According to r2SCAN, a neutral Te vacancy defect (v_Te) (site 1 of 2) in rhombohedral Y8Sb3PTe4 [R-3m] (32-atom simulation cell) has a mean outward shift of the defect site's first shell of neighbours of 0.057 Å and a largest shift of a host atom of 0.066 Å.
According to PBEsol, the (001) surface of BaCaSn [Pnma] (4.8 Å film) has an electron affinity of 1.80 eV.
According to LDA, tetragonal V3RhAu [I4mm] has a density of states within about 0.4 eV of the Fermi level of 0.912 states/eV per atom.
At the r2SCAN level, a neutral Mg vacancy defect (v_Mg) (next to 12 Mg) in hexagonal Mg14MnBi [P-6m2] (32-atom simulation cell) shows a density of states within about 0.4 eV of the Fermi level of 0.435 states/eV per atom, a spin polarisation near the Fermi level of -11.85 %, a net spin moment of the cell of 7.86 μB and a largest spin moment on one atom of 4.378 μB.
Experimentally, SrPtSb (P-6m2) has a = 4.504, c = 4.507 Å (ordered AlB2 type). At the r2SCAN level, hexagonal SrPtSb [P-6m2] shows a lattice constant a of 4.532 Å, a lattice constant c of 4.540 Å, a density of 8.319 g/cm³, a mean distance to the nearest neighbour of 2.899 Å and a shortest distance between two atoms of 2.616 Å.
According to r2SCAN, monoclinic BeCd4S2Te3 [Cm] has a calculated band gap of 0.55 eV.
Experiment gives HfO2 (phase not stated) an electron affinity of 2.7 eV. At the mBEEF level, a (100)-oriented surface of monoclinic hafnium oxide [P21/c] (5.0 Å thick film) shows an electron affinity of 3.70 eV.
At the PBEsol level, MgAu2Zn [Immm] shows a bulk modulus of 115 GPa.
At the r2SCAN level, a (100)-oriented surface of orthorhombic TaNb2Mo3 [Pmma] (9.1 Å thick film) shows a work function of 4.60 eV.
At the r2SCAN level, a neutral Pb vacancy (site 2 of 2) in LiInPb2O6 [R3] (30-atom cell, from the pure elements) shows a formation energy of 9.25 eV.
According to PBEsol, a (11-20)-oriented surface of rhombohedral lithium niobite [R3m] (10.1 Å thick film) has a surface energy of 2.47 J/m².
According to rev-vdW-DF2, Sc substituting for Zr in ZrNbW4 [F-43m] (1 in 4) has a density of states within about 0.4 eV of the Fermi level of 0.528 states/eV per atom.
According to N12-SX, GaAl2PSb2 [Imm2] has a calculated smallest direct gap of 1.433 eV.
According to PET-OMat-S (machine-learned potential), In substituting for Zn in RuZn6 [Fm-3m] (1 in 24) has a substitution energy of 0.78 eV.
According to HSE06, tetragonal ZrCo2P2 [I4/mmm] (remark: doubtful: it includes the strain energy of another functional's geometry) has a formation energy of -0.90 eV per atom.
According to HSE06, monoclinic Ir13AuRh2 [C2] (well-separated dopants) (remark: doubtful: it includes the strain energy of another functional's geometry) has an interaction energy of the pair (negative for attraction) of 0.120 eV.
At the mBEEF level, a (010)-oriented surface of monoclinic AcCN2F [P21/m] (6.2 Å thick film) shows a calculated smallest direct gap of 3.961 eV.
According to BLYP, a neutral Ba vacancy defect (v_Ba) in monoclinic BaSrTiSe4 [P21/m] (vs. pure elements, 28 atoms/cell) (remark: doubtful: it includes the strain energy of another functional's geometry) has a formation energy of 6.12 eV.
According to HSE06, Si at the Ge position (Si_Ge) in monoclinic Li2SnGeS4 [Cm] (site fraction 1/4) has a calculated widest gap near the Fermi level of 2.715 eV and a calculated gap between filled and empty levels of 2.715 eV.
According to MS0, the (010) surface of Sc3InGaN5 [Imm2] (4.5 Å film) (remark: doubtful: it includes the strain energy of another functional's geometry) has a surface energy of 0.97 J/m².
According to PET-OMat-S+D3(BJ) (machine-learned potential), a neutral Bi vacancy (4-fold site) in HfZr2Ni4Bi4 [Fmm2] (33-atom cell, from the pure elements) has a formation energy of 4.20 eV.
According to r²SCAN0, monoclinic Ca2CdI6 [C2/m] has a calculated widest gap near the Fermi level of 4.475 eV and a calculated gap between filled and empty levels of 4.475 eV.
At the PET-OMat-S (machine-learned potential) level, a neutral In vacancy defect (v_In) (site 2 of 5) in orthorhombic In8N3As5 [Pmm2] (vs. pure elements, 32 atoms/cell) shows a formation energy of 3.24 eV.
According to PBEsol, Sn substituting for As in BaTaRuAs2 [I-4m2] (1 in 10) has a density of states within about 0.4 eV of the Fermi level of 0.533 states/eV per atom.
According to r2SCAN, Si at the Ti position (Si_Ti) (11-fold site) in hexagonal Ti2Sn [P63/mmc] (site fraction 1/24) has a substitution energy of 1.73 eV.
At the BEEF-vdW level, hexagonal yttrium disilicide shows a density of states within about 0.4 eV of the Fermi level of 0.526 states/eV per atom.
According to vdW-DF3-opt2, CaZnGe [P63/mmc] has a density of states within about 0.4 eV of the Fermi level of 0.265 states/eV per atom.
At the PET-OMat-S (machine-learned potential) level, Cu at the Al position (Cu_Al) (site 2 of 5) in monoclinic CoAl7 [P2/m] (site fraction 1/28) shows a substitution energy of -0.20 eV.
At the LDA level, Pb substituting for Bi in BiTeO3I [P21/c] (1 in 4) (remark: doubtful: it includes the strain energy of another functional's geometry) shows a substitution energy of 1.23 eV.
According to SOGGA, N at the O position (N_O) (site 1 of 2) in tetragonal ScGe2TaO8 [I-4m2] (site fraction 1/32) has a net spin moment of the cell of 0.999 μB and a largest spin moment on one atom of 0.526 μB.
At the HSE06 level, the (010) surface of BaAs3 [P21/c] (11.7 Å film) shows a work function of 4.02 eV.
At the HSE06 level, a (010)-oriented surface of monoclinic CaIrO4 [P21/c] (5.1 Å thick film) (remark: doubtful: it includes the strain energy of another functional's geometry) shows a surface energy of 0.65 J/m².